Q: What does HSE give for a (001) slab of TiNiCu2 (~10 Å thick ({001} of the parent tetragonal lattice), outermost Cu replaced by Ag)?
A: The density of states N(E) averaged over approximately E_F ± 0.2 eV is 0.420 states/eV per atom.

Task: estimate the GGA-PBEsol result for a CaRhSi(101) slab (P4/nmm) (film 14.0 angstroms in thickness).
Answer: density of states N(E) averaged over approximately E_F ± 0.2 eV 0.607 states/eV per atom

Task: estimate the GGA-PBEsol result for ordered Sr0.5Ca0.5O2 (C2/m).
Answer: formation energy per atom -1.99 eV per atom

Q: What does TM give for Sr2Pd2Ag (P4/mbm) (remark: doubtful: it includes the strain energy of another functional's geometry)?
A: The formation energy per atom is -0.30 eV per atom.

Q: What does HSE give for SrPdAs (P63/mmc)?
A: The density of states N(E) averaged over approximately E_F ± 0.2 eV is 0.375 states/eV per atom.

Task: estimate the GGA-PBEsol result for a KNaZnO2(001) slab (C2/c) (film 8.9 angstroms in thickness).
Answer: ionization potential (IP) 3.68 eV

Task: estimate the PBEsol+SOC result for Sr2La2CoTe2O12 (R-3).
Answer: total magnetic moment per atom 0.16 μ_B/atom

Task: estimate the r²SCAN result for ordered Mg0.5Zn0.5Zr2 (P4/mmm) (remark: doubtful: it relaxed to a cell whose proportions differ from the given one's by over 8%).
Answer: density of states N(E) averaged over approximately E_F ± 0.2 eV 0.898 states/eV per atom, G_H 36.89 GPa, Hill Young's modulus E_H 95.88 GPa, elastic tensor component C11 128.1 GPa, elastic tensor component C12 40.64 GPa and elastic tensor component C13 71.12 GPa

Task: estimate the GGA-PBEsol result for a paramontroseite vanadium dioxide(100) slab (film 18.5 angstroms in thickness).
Answer: total magnetic moment per atom 0.33 μ_B/atom

Task: estimate the PET-OMat-S (machine-learned potential) result for GdPdCd (P-62m).
Answer: formation energy per atom -0.70 eV per atom

Task: estimate the HSE12s result for magnesium substituting for silver (next to 6 Ag and 6 Co) in Co5Ag3 (P1) (1 out of 12) (remark: doubtful: the cells may be in different spin or electronic states, so their differences needn't come from the stated change).
Answer: density of states N(E) averaged over approximately E_F ± 0.4 eV 0.230 states/eV per atom, spin polarisation near the Fermi level -9.81 %, total magnetic moment per cell 42.8 μB and largest single-site spin moment (m_max) 2.390 μB

Q: What does PBEsol+DMFT give for a MnPdP(100) slab (P4/nmm) (film 3.6 angstroms in thickness)?
A: The calculated band gap is 0.00 eV.

Q: What does vdW-DF-cx give for a L12 ZrPt3(111) slab (Pm-3m) (film 4.6 angstroms in thickness) (remark: doubtful: it includes the strain energy of another functional's geometry)?
A: The γ_surf is 2.32 J/m2.

Q: What does HSE give for a (10-10) slab of ScCoGe (thickness: approx. 11 Å, indexing: ordered cell, substitution: Y for outermost Sc) (remark: doubtful)?
A: The vacuum work function is 3.23 eV.

Q: What does MACE-MPA-0 (machine-learned potential) give for cesium hexachlorotantalate (C2/m)?
A: The atomic volume is 36.4 Å³ per atom.

Task: estimate the MACE-MPA-0 (machine-learned potential) result for Sc6Sn2O (Fm-3m).
Answer: G_H 38.77 GPa, Hill Young's modulus E_H 100.5 GPa, elastic tensor component C11 116.2 GPa, elastic tensor component C12 65.57 GPa, elastic tensor component C44 51.56 GPa and Hill-averaged Poisson ratio 0.297